Calculated properties

formula & symmetry & functional & magnitude of the Cu quadrupole coupling constant [MHz] & max. NQR freq. (Cu) [MHz] & main component Vzz of the EFG tensor at B [×10²¹ V/m²] & quadrupole asymmetry parameter for boron & magnitude of the B quadrupole coupling constant [MHz] & max. NQR freq. (B) [MHz] \\
\hline
BaSmCuO2(BO3) & P4bm & r2SCAN+U & 49.6 & 24.9 & 2.79 & 0.04 & 2.73 & 1.37 \\